DFT results

| Formula | Space group | experiment | Method | Remark | Result |
|---|---|---|---|---|---|
| In2 Na1 | P6_3/mmc | - | PET-MAD-S 1.6 (machine-learned potential) | - | formation energy -0.2 eV/atom |
| Al1 C1 Ta3 | Pm-3m | - | rev-vdW-DF2 | without LO-TO splitting | top zone-centre optical mode 699 1/cm |
| dolomite CaMgC2O6 | R-3 | thermal conductivity = 5.5 W/(m K) (dolomite), thermal conductivity = 4.7 W/(m K) (dolomite, single crystal, in the basal plane, 298 K), thermal conductivity = 4.3 W/(m K) (dolomite, single crystal, along c, 298 K) | PET-OMat-S (machine-learned potential) | - | average lattice thermal conductivity at 300 K 6.226 W/(m·K); lattice contribution to the thermal conductivity normal to the c axis at 300 K 6.575 W/(m·K); phonon thermal conductivity along the c-axis at 300 K 5.528 W/(m·K); mean phonon thermal conductivity κph at 300 K, excluding phonon-isotope scattering 6.268 W/(m·K) |
| Ruddlesden-Popper Ba2SnO4 | - | - | DFT (PBEsol) | - | calculated direct band gap 3.127 eV |